Computed values

## LiBaP [P-62m], (0001)-plane biaxial strain: +0.8%
DFT (PBEsol) results
energy relative to the unstrained cell: 0.586 meV/atom
mean in-plane stress, positive in tension: 0.467 GPa

## VGa3 [Pm-3n], under 10 GPa
DFT (PBE) results
remark: not the ground state
magnetic moment: 0.1 μB/atom

## TaNbC [P3m1], +1.2% [1-100] uniaxial strain
DFT (PBE) results
lattice constant a: 3.154 Å
lattice constant c: 24.84 Å
density: 11.19 g/cm³
mean distance to the nearest neighbour: 2.194 Å
shortest distance from Nb to its first shell of neighbours: 2.193 Å
longest distance from Nb to its first shell of neighbours: 2.215 Å

## hafnium(IV) sulfide (HfS2), sheet, in-plane strain: +1.5%, biaxial
SevenNet-0 (machine-learned potential) results
energy relative to the unstrained cell: 4.451 meV/atom
mean in-plane stress, positive in tension: 1.208 N/m

## ringwoodite (dimagnesium silicate)
HSE06+D3(BJ) results
computed smallest direct gap: 6.825 eV
measured: Mg2SiO4 (forsterite, Pnma): band gap = 8.4 eV (single crystal)

## ordered Hf0.5Ti0.5Si [Cmmm]
PET-MAD-S 1.6 (machine-learned potential) results
volume: 16 Å³/atom

## CsNaGe2Br6 [Pm]
DFT (PBEsol) results
electron effective mass: 0.46 m_e

## Re3Mn3In2C2 [Pmmm]
DFT (PBE) results
remark: not the ground state; doubtful: it includes the strain energy of another functional's geometry
formation energy: 0.2 eV/atom

## ordered Sr0.5Ca0.5F2 [R-3m], (0001)-plane biaxial strain: -1.5%
DFT (PBE) results
volume: 15 Å³/atom

## WMoS4 [P-6m2], +1.5% biaxial strain in the (0001) plane
PBE+D3(BJ) results
static dielectric constant: 12

## WTiSi2 [Pmc21]
DFT (LDA) results
remark: doubtful: it includes the strain energy of another functional's geometry
formation energy: -0.4 eV/atom

## indium sulphide (In2S3), sheet
DFT (PBEsol) results
mean distance to the nearest neighbour: 2.472 Å
height between the outermost atoms: 4.810 Å
lattice constant a: 3.773 Å
mean distance from the In site to its first shell of neighbours: 2.540 Å

## ordered Ge0.625Sn0.375 [Pmm2]
DFT (LDA) results
formation energy: 0.0 eV/atom

## WSSe [R3m]
DFT (LDA) results
remark: doubtful: it includes the strain energy of another functional's geometry
formation energy: -0.8 eV/atom

## Ga6P5As [C222]
GFN1-xTB (tight binding) results
bulk modulus: 67 GPa

## BaBi2 [Cmcm]
DFT (r2SCAN) results
density: 8.142 g/cm³
mean distance to the nearest neighbour: 3.375 Å
lattice constant a: 5.096 Å
lattice constant b: 19.23 Å
lattice constant c: 4.623 Å
mean distance from the Ba site to its 12 nearest neighbours: 3.859 Å

## MgCo4O5 [P3m1]
DFT (r2SCAN) results
magnetic moment: 0.0 μB/atom

## Ir3Co5 [Fmm2], (100)-plane biaxial strain: -2.4%
DFT (PBEsol) results
remark: doubtful
energy relative to the unstrained cell: 23.98 meV/atom

## Y4As2Se3 [P-6m2]
DFT (r2SCAN) results
density: 4.925 g/cm³
mean distance to the nearest neighbour: 2.834 Å
lattice constant a: 8.555 Å
lattice constant c: 3.949 Å
mean distance from the Se site to its 4 nearest neighbours: 2.760 Å

## TiSiC2 [P63mc], at 4 GPa
CHGNet 0.3.0 (machine-learned potential) results
lowest optical phonon at the zone centre (negative if imaginary): 31.82 cm⁻¹

## ScInN2 [R-3m]
DFT (PBEsol) results
hole mass (harmonic mean over directions): 0.402 m_e

## Al2CS [R3m], ε = +2% along [11-20], all other strain components zero
PET-OMAD-S (machine-learned potential) results
energy relative to the unstrained cell: 4.131 meV/atom
uniaxial stress, positive in tension: 4.197 GPa

## titanium orthosilicate (TiSiO4) [C2], +3% [001] uniaxial strain
MACE-MPA-0 (machine-learned potential) results
volume: 19 Å³/atom

## YSc2In2N5 [P1]
SevenNet-l3i5 (machine-learned potential) results
bulk modulus: 171 GPa